DFT-r2SCAN gives Sn_Al at the Σ5 (310)[001] STGB of CsCl-type RhAl (solute on the Al site 1.9 Å away from the interface plane, boundary area of 0.84 nm² per solute atom) (remark: not checked against measurements) a segregation energy from a substitutional site in bulk RhAl (negative if bound) of -1.10 eV.